OH-terminated amorphous Al2O3 (7.2 OH nm⁻²), MoCl5 adsorbed on a full inhibitor layer of butyl(dimethylamino)dimethylsilane (bound by SiMe2(nBu)(NMe2) + H* → SiC6H15* + C2H7N; 2.7 per nm²), less one molecule per cell,, in-plane cell area 1.11 nm² by r2SCAN+rVV10 (remark: one patch of a glass that a learned potential made; the reference layer relaxed to a lower form; the slab has a lower form) → shortest distance from the molecule's Cl to the surface's H 2.23 Å, shortest distance from the molecule's Mo to the surface's O 2.17 Å, height of the precursor's Mo above the undisturbed layer's top heavy atom -1.3 Å, net Bader charge of the adsorbed molecule -0.15 e